Relaxed structures from a DFT study of interstitial Li at the P core of the Lomer edge dislocation in GaP (F-43m)

They can include metastable forms and reference structures, such as a clean host or a free molecule. Learned potentials proposed many of the starting structures, and made any amorphous part.

The defect in the dipole's cell (Ga280LiP280, charge -3), relaxed in r2SCAN:
561
Lattice="19.1433 -19.3605 -1.9294 19.1434 19.3605 1.9258 0 0 15.4207" pbc="T T T"
Ga 19.195 -17.295 -0.002
P 17.397 -15.852 -0.004
P 21.208 -15.914 -0.002
Ga 19.672 -11.769 -0.003
Ga 23.508 -11.799 -0.001
Ga 15.912 -11.687 -0.003
Ga 12.148 -11.532 -0.003
P 25.497 -10.454 0.003
P 21.603 -10.385 -0.003
P 10.21 -10.274 -0.005
P 14.078 -10.278 -0.004
P 17.822 -10.348 -0.004
Ga 8.299 -6.429 -0.004
Ga 12.121 -6.429 -0.004
Ga 15.873 -6.322 -0.005
Ga 19.597 -6.224 -0.005
Ga 23.476 -6.189 0.002
Ga 27.447 -6.105 -0.002
Ga 31.266 -6.114 0.002
P 10.21 -5.173 -0.003
P 6.465 -5.036 -0.003
P 13.954 -5.036 -0.004
P 17.652 -4.848 -0.004
P 21.463 -4.827 -0.001
P 25.367 -4.759 0.016
P 33.345 -4.778 0.02
Ga 8.998 -1.198 -0.003
Ga 11.417 -1.199 -0.003
Ga 5.337 -0.794 -0.001
Ga 15.075 -0.793 -0.003
Ga 1.489 -0.714 0.001
Ga 18.921 -0.709 -0.006
Ga 22.801 -0.658 -0.001
Ga 35.895 -0.67 0.007
Ga 26.68 -0.577 0.028
Ga 32.004 -0.588 0.047
P 29.354 -4.678 0.078
Ga 24.034 2.235 1.835
P 18.835 -18.637 1.927
Ga 17.604 -14.503 1.926
Ga 21.414 -14.548 1.926
P 23.418 -13.198 1.927
P 19.56 -13.134 1.926
P 15.837 -13.01 1.925
Ga 10.211 -8.984 1.923
Ga 14.07 -8.986 1.923
Ga 17.829 -9.007 1.923
Ga 21.616 -8.991 1.924
Ga 25.515 -9.005 1.93
Ga 29.361 -9.017 1.93
P 8.278 -7.72 1.923
P 12.143 -7.72 1.923
P 15.946 -7.639 1.923
P 19.69 -7.598 1.922
P 23.539 -7.609 1.924
P 27.43 -7.556 1.939
Ga 10.207 -3.893 1.925
Ga 6.584 -3.728 1.924
Ga 13.83 -3.728 1.924
Ga 17.439 -3.489 1.923
Ga 21.237 -3.447 1.926
Ga 25.171 -3.317 1.937
Ga 33.524 -3.342 1.941
P 8.455 -2.439 1.924
P 11.959 -2.439 1.925
P 4.938 -2.132 1.927
P 15.474 -2.131 1.925
P 19.236 -2.058 1.924
P 23.058 -2.018 1.931
P 35.627 -2.032 1.933
P 31.694 -1.89 1.939
Ga 7.871 1.833 1.927
Ga 12.533 1.833 1.925
Ga 3.906 2.017 1.927
Ga 16.492 2.021 1.92
Ga 20.337 2.076 1.912
Ga 34.569 2.129 1.929
Ga 31.002 2.536 1.931
P 10.202 2.986 1.928
P 6.005 3.332 1.928
P 14.397 3.332 1.926
P 18.333 3.45 1.922
P 22.09 3.574 1.884
P 25.752 3.753 1.912
P 32.947 3.751 1.919
P 29.344 4.088 1.925
Ga 8.275 7.425 1.929
Ga 12.14 7.42 1.928
Ga 16.059 7.548 1.922
Ga 19.885 7.601 1.917
Ga 23.649 7.677 1.916
Ga 27.415 7.83 1.921
P 10.209 8.881 1.932
P 14.073 8.884 1.923
P 17.955 8.974 1.923
P 21.739 9.015 1.92
P 25.485 9.084 1.92
Ga 23.69 13.039 1.922
Ga 19.966 13.133 1.926
Ga 16.092 13.157 1.934
P 18.098 14.527 1.932
P 21.91 14.512 1.926
Li 29.362 -3.075 2.014
P 26.941 -1.79 1.994
Ga 27.697 2.527 1.956
Ga 26.272 -0.351 3.742
Ga 19.594 -6.227 3.849
Ga 23.48 -6.192 3.847
P 25.37 -4.768 3.843
Ga 18.87 -0.705 3.847
Ga 22.686 -0.649 3.839
P 20.666 0.74 3.847
P 24.323 0.997 3.79
P 30.487 1.245 3.844
Ga 21.933 4.888 3.842
Ga 25.652 5.07 3.84
Ga 29.35 5.334 3.849
P 19.981 6.243 3.848
P 23.717 6.358 3.845
P 27.417 6.55 3.847
P 31.283 6.549 3.85
Ga 14.073 10.322 3.845
Ga 21.738 10.353 3.848
Ga 25.495 10.375 3.848
P 23.619 11.722 3.849
P 12.173 11.761 3.845
Ga 19.195 -17.296 3.856
P 17.397 -15.853 3.859
P 21.207 -15.915 3.855
Ga 19.672 -11.768 3.854
Ga 23.509 -11.799 3.854
Ga 15.912 -11.686 3.852
Ga 12.148 -11.531 3.851
P 25.498 -10.455 3.856
P 21.604 -10.385 3.852
P 10.21 -10.273 3.85
P 14.078 -10.278 3.852
P 17.823 -10.347 3.852
Ga 8.302 -6.43 3.851
Ga 12.121 -6.43 3.851
Ga 15.871 -6.323 3.851
Ga 31.313 -6.17 3.863
Ga 27.502 -6.112 3.895
P 10.211 -5.173 3.852
P 6.47 -5.036 3.852
P 13.953 -5.037 3.851
P 17.647 -4.848 3.851
P 21.456 -4.829 3.85
P 29.452 -4.771 3.886
P 33.384 -4.786 3.854
Ga 8.996 -1.2 3.852
Ga 11.412 -1.201 3.853
Ga 5.346 -0.792 3.854
Ga 15.052 -0.792 3.852
Ga 1.506 -0.71 3.854
Ga 35.922 -0.661 3.852
Ga 32.035 -0.611 3.854
P 7.441 0.515 3.855
P 12.962 0.516 3.854
P 3.55 0.671 3.855
P 16.838 0.677 3.85
P 34.121 0.821 3.863
P 28.189 1.191 3.86
Ga 10.204 4.459 3.857
Ga 6.164 4.72 3.856
Ga 14.245 4.719 3.854
Ga 18.137 4.815 3.851
Ga 33.043 5.064 3.85
P 8.252 5.975 3.858
P 12.159 5.972 3.857
P 16.137 6.158 3.854
Ga 17.955 10.364 3.851
P 16.035 11.737 3.854
P 19.878 11.759 3.851
Ga 18.315 15.908 3.859
Ga 22.116 15.871 3.853
P 20.313 17.297 3.855
Ga 28.79 -1.683 4.496
Ga 25.077 -3.353 5.736
P 26.626 -1.625 5.663
Ga 27.696 2.527 5.741
P 18.823 -18.642 5.785
Ga 17.602 -14.504 5.786
Ga 21.412 -14.55 5.783
P 23.417 -13.2 5.782
P 19.559 -13.134 5.783
P 15.837 -13.009 5.781
Ga 10.212 -8.983 5.777
Ga 14.071 -8.985 5.779
Ga 17.829 -9.006 5.78
Ga 21.614 -8.991 5.779
Ga 25.498 -9.029 5.792
P 8.28 -7.719 5.779
P 12.144 -7.719 5.779
P 15.947 -7.638 5.78
P 19.69 -7.598 5.779
P 23.539 -7.611 5.776
P 27.419 -7.597 5.795
Ga 10.21 -3.894 5.78
Ga 6.592 -3.729 5.781
Ga 13.827 -3.729 5.78
Ga 17.428 -3.49 5.778
Ga 21.204 -3.448 5.772
Ga 33.663 -3.39 5.775
P 8.459 -2.439 5.782
P 11.959 -2.438 5.781
P 4.95 -2.131 5.782
P 15.467 -2.13 5.779
P 19.218 -2.055 5.774
P 23.013 -2.016 5.764
P 31.834 -1.973 5.793
P 35.696 -2.031 5.781
Ga 7.871 1.834 5.784
Ga 12.534 1.834 5.784
Ga 3.906 2.017 5.784
Ga 16.494 2.021 5.782
Ga 20.339 2.076 5.783
Ga 34.568 2.13 5.783
Ga 24.065 2.204 5.795
Ga 30.994 2.535 5.757
P 10.203 2.988 5.785
P 6.005 3.333 5.784
P 14.399 3.334 5.783
P 18.334 3.452 5.781
P 22.11 3.553 5.785
P 32.942 3.747 5.781
P 25.754 3.752 5.768
P 29.342 4.09 5.775
Ga 8.278 7.427 5.787
Ga 12.143 7.423 5.787
Ga 16.057 7.554 5.783
Ga 19.885 7.601 5.779
Ga 23.65 7.677 5.775
Ga 27.415 7.83 5.774
P 10.213 8.881 5.787
P 14.073 8.893 5.785
P 17.957 8.976 5.781
P 21.74 9.015 5.778
P 25.486 9.084 5.776
Ga 23.698 13.036 5.777
Ga 19.981 13.129 5.779
Ga 16.114 13.151 5.778
P 18.122 14.524 5.782
P 21.922 14.511 5.78
Ga 29.653 -3.429 5.899
Ga 19.186 -17.301 7.713
P 17.385 -15.863 7.713
P 21.2 -15.918 7.71
Ga 19.672 -11.767 7.709
Ga 23.503 -11.806 7.713
Ga 15.911 -11.686 7.708
Ga 12.148 -11.53 7.705
P 25.493 -10.466 7.717
P 21.603 -10.385 7.708
P 10.211 -10.27 7.706
P 14.077 -10.276 7.707
P 17.822 -10.347 7.708
Ga 8.302 -6.429 7.707
Ga 12.123 -6.429 7.707
Ga 15.874 -6.322 7.708
Ga 19.598 -6.226 7.707
Ga 23.475 -6.196 7.698
Ga 27.412 -6.148 7.706
P 10.212 -5.172 7.708
P 6.47 -5.036 7.709
P 13.955 -5.036 7.708
P 17.652 -4.848 7.705
P 21.463 -4.827 7.699
P 25.37 -4.754 7.676
P 33.391 -4.795 7.709
Ga 8.999 -1.198 7.71
Ga 11.417 -1.199 7.71
Ga 5.341 -0.793 7.712
Ga 15.073 -0.793 7.709
Ga 1.496 -0.713 7.713
Ga 18.915 -0.708 7.706
Ga 22.787 -0.661 7.7
Ga 35.91 -0.673 7.71
Ga 32.004 -0.615 7.689
Ga 26.637 -0.514 7.692
P 7.439 0.513 7.711
P 12.975 0.514 7.709
P 3.543 0.668 7.712
P 16.867 0.672 7.707
P 20.728 0.727 7.705
P 34.098 0.798 7.714
P 24.55 0.862 7.714
P 30.474 1.234 7.685
P 28.219 1.267 7.691
Ga 10.206 4.457 7.714
Ga 6.163 4.718 7.713
Ga 14.25 4.717 7.713
Ga 18.142 4.813 7.711
Ga 21.936 4.885 7.717
Ga 25.661 5.069 7.697
Ga 33.043 5.067 7.704
Ga 29.35 5.334 7.699
P 8.252 5.972 7.714
P 12.162 5.97 7.714
P 16.141 6.157 7.712
P 19.985 6.243 7.712
P 23.722 6.355 7.703
P 27.42 6.553 7.704
P 31.283 6.55 7.705
Ga 10.226 10.326 7.725
Ga 14.086 10.311 7.726
Ga 17.959 10.364 7.71
Ga 21.74 10.354 7.706
Ga 25.496 10.377 7.704
P 12.185 11.747 7.731
P 16.04 11.739 7.711
P 23.621 11.723 7.706
P 19.881 11.761 7.709
Ga 18.363 15.9 7.707
Ga 22.136 15.869 7.707
P 20.341 17.298 7.708
Ga 31.381 -6.205 7.751
P 29.442 -4.799 7.809
P 18.8 -18.648 9.639
Ga 21.409 -14.553 9.638
Ga 17.602 -14.503 9.635
P 23.413 -13.206 9.639
P 19.558 -13.134 9.635
P 15.834 -13.012 9.633
Ga 10.212 -8.982 9.634
Ga 14.071 -8.984 9.635
Ga 17.83 -9.005 9.635
Ga 21.614 -8.991 9.634
Ga 25.496 -9.026 9.642
P 8.28 -7.717 9.635
P 12.145 -7.718 9.635
P 15.948 -7.638 9.636
P 19.691 -7.596 9.635
P 23.539 -7.606 9.631
P 27.419 -7.574 9.645
Ga 10.21 -3.892 9.635
Ga 6.581 -3.725 9.636
Ga 13.84 -3.726 9.635
Ga 17.465 -3.487 9.633
Ga 21.29 -3.451 9.628
Ga 25.239 -3.375 9.616
Ga 33.487 -3.397 9.635
Ga 29.381 -3.275 9.637
P 8.455 -2.438 9.636
P 11.965 -2.439 9.636
P 4.928 -2.134 9.638
P 15.492 -2.133 9.634
P 19.277 -2.064 9.63
P 23.14 -2.029 9.624
P 35.573 -2.038 9.637
P 27.146 -1.921 9.582
P 31.575 -1.94 9.635
Ga 7.869 1.831 9.639
Ga 12.545 1.831 9.639
Ga 3.901 2.014 9.641
Ga 16.512 2.015 9.637
Ga 20.368 2.065 9.636
Ga 24.121 2.148 9.645
Ga 34.551 2.113 9.641
Ga 27.7 2.542 9.622
Ga 30.999 2.524 9.611
P 10.206 2.984 9.64
P 6.001 3.33 9.639
P 14.411 3.329 9.638
P 18.355 3.443 9.636
P 22.153 3.524 9.638
P 32.94 3.744 9.63
P 25.757 3.756 9.629
P 29.356 4.089 9.627
Ga 8.275 7.418 9.645
Ga 12.147 7.413 9.646
Ga 16.065 7.546 9.645
Ga 19.887 7.603 9.637
Ga 23.654 7.678 9.631
Ga 27.417 7.833 9.63
P 10.214 8.87 9.649
P 17.958 8.976 9.639
P 21.743 9.015 9.634
P 25.488 9.086 9.632
Ga 23.697 13.038 9.634
Ga 16.127 13.136 9.646
Ga 19.981 13.13 9.638
P 18.117 14.525 9.636
P 21.919 14.512 9.635
P 14.08 8.88 9.653
P 24.643 0.799 11.549
Ga 19.185 -17.302 11.565
P 17.389 -15.858 11.559
P 21.199 -15.919 11.564
Ga 19.672 -11.767 11.562
Ga 23.502 -11.806 11.564
Ga 15.911 -11.687 11.56
Ga 12.148 -11.532 11.563
P 25.492 -10.464 11.566
P 21.604 -10.383 11.562
P 10.213 -10.271 11.561
P 14.077 -10.278 11.562
P 17.822 -10.347 11.561
Ga 8.299 -6.427 11.563
Ga 12.123 -6.427 11.562
Ga 15.876 -6.32 11.562
Ga 19.601 -6.223 11.562
Ga 23.468 -6.202 11.562
Ga 27.392 -6.134 11.575
Ga 31.323 -6.147 11.581
P 10.211 -5.172 11.563
P 6.465 -5.035 11.563
P 13.957 -5.035 11.563
P 17.657 -4.846 11.561
P 21.471 -4.826 11.561
P 25.363 -4.766 11.56
P 33.351 -4.779 11.576
P 29.359 -4.669 11.579
Ga 8.999 -1.197 11.564
Ga 11.419 -1.199 11.564
Ga 5.331 -0.795 11.566
Ga 15.086 -0.795 11.563
Ga 1.476 -0.718 11.567
Ga 18.942 -0.714 11.56
Ga 22.835 -0.672 11.56
Ga 35.873 -0.68 11.569
Ga 26.792 -0.616 11.555
Ga 31.919 -0.616 11.586
P 7.433 0.511 11.566
P 12.983 0.51 11.564
P 3.531 0.664 11.567
P 16.885 0.666 11.562
P 20.761 0.716 11.558
P 34.058 0.784 11.568
P 28.228 1.273 11.561
P 30.472 1.268 11.559
Ga 10.206 4.452 11.569
Ga 6.16 4.714 11.568
Ga 14.255 4.712 11.567
Ga 18.151 4.807 11.564
Ga 21.946 4.877 11.557
Ga 25.665 5.075 11.555
Ga 33.039 5.064 11.558
Ga 29.355 5.332 11.557
P 8.251 5.966 11.57
P 12.164 5.962 11.571
P 16.149 6.148 11.569
P 19.994 6.238 11.56
P 23.725 6.356 11.557
P 27.426 6.553 11.556
P 31.284 6.551 11.559
Ga 10.218 10.322 11.575
Ga 14.092 10.3 11.592
Ga 17.958 10.364 11.567
Ga 21.741 10.355 11.562
Ga 25.497 10.379 11.56
P 12.183 11.74 11.606
P 16.037 11.736 11.575
P 23.62 11.724 11.562
P 19.879 11.761 11.565
Ga 18.281 15.901 11.564
Ga 22.101 15.871 11.563
P 20.288 17.293 11.564
P 18.817 -18.643 13.493
Ga 21.412 -14.55 13.491
Ga 17.604 -14.503 13.488
P 23.416 -13.201 13.493
P 19.56 -13.134 13.489
P 15.839 -13.008 13.488
Ga 10.211 -8.983 13.489
Ga 14.071 -8.985 13.489
Ga 17.829 -9.006 13.489
Ga 21.613 -8.99 13.491
Ga 25.495 -9.024 13.49
Ga 29.353 -9.027 13.495
P 8.278 -7.719 13.489
P 12.144 -7.719 13.489
P 15.947 -7.638 13.489
P 19.69 -7.596 13.488
P 23.537 -7.606 13.493
P 27.41 -7.576 13.499
Ga 10.209 -3.891 13.491
Ga 6.58 -3.725 13.491
Ga 13.839 -3.726 13.49
Ga 17.465 -3.487 13.49
Ga 21.29 -3.449 13.492
Ga 25.237 -3.374 13.505
Ga 33.472 -3.384 13.517
P 8.454 -2.438 13.49
P 11.964 -2.439 13.491
P 4.926 -2.134 13.493
P 15.491 -2.133 13.491
P 19.276 -2.064 13.49
P 23.139 -2.027 13.493
P 35.568 -2.037 13.5
P 27.146 -1.93 13.509
P 31.563 -1.936 13.526
Ga 7.868 1.83 13.493
Ga 12.545 1.829 13.492
Ga 3.899 2.013 13.493
Ga 16.514 2.014 13.488
Ga 20.373 2.063 13.484
Ga 24.132 2.139 13.464
Ga 34.557 2.123 13.488
Ga 27.699 2.54 13.505
Ga 30.997 2.537 13.502
P 10.205 2.981 13.494
P 6 3.328 13.494
P 14.412 3.326 13.492
P 18.359 3.44 13.488
P 22.159 3.52 13.471
P 32.942 3.749 13.487
P 25.757 3.757 13.48
P 29.35 4.094 13.487
Ga 8.273 7.417 13.497
Ga 12.143 7.413 13.497
Ga 16.065 7.542 13.498
Ga 19.882 7.608 13.481
Ga 23.654 7.68 13.484
Ga 27.419 7.832 13.485
P 10.209 8.873 13.501
P 14.079 8.873 13.509
P 17.955 8.977 13.491
P 21.742 9.016 13.487
P 25.489 9.086 13.486
Ga 23.69 13.041 13.489
Ga 16.103 13.147 13.499
Ga 19.966 13.134 13.492
P 18.095 14.528 13.495
P 21.908 14.513 13.491
Ga 29.359 -3.33 13.57
P 7.436 0.512 15.421
P 12.975 0.513 15.42
P 3.539 0.667 15.421
P 16.87 0.67 15.417
P 20.734 0.725 15.414
P 24.576 0.849 15.39
P 34.102 0.817 15.411
P 28.218 1.26 15.427
P 30.472 1.254 15.422
Ga 10.204 4.454 15.421
Ga 6.161 4.716 15.421
Ga 14.248 4.714 15.418
Ga 18.144 4.808 15.412
Ga 21.926 4.898 15.379
Ga 25.662 5.073 15.41
Ga 33.046 5.068 15.415
Ga 29.351 5.332 15.42
P 8.25 5.969 15.424
P 12.159 5.965 15.423
P 16.144 6.147 15.42
P 19.978 6.249 15.401
P 23.721 6.356 15.408
P 31.284 6.548 15.415
P 27.423 6.554 15.411
Ga 14.07 10.326 15.423
Ga 17.95 10.366 15.42
Ga 21.735 10.356 15.414
Ga 25.494 10.377 15.414
P 16.027 11.744 15.426
P 23.617 11.723 15.415
P 12.155 11.776 15.433
P 19.872 11.762 15.418
Ga 18.275 15.904 15.426
Ga 22.098 15.872 15.42
P 20.284 17.292 15.421
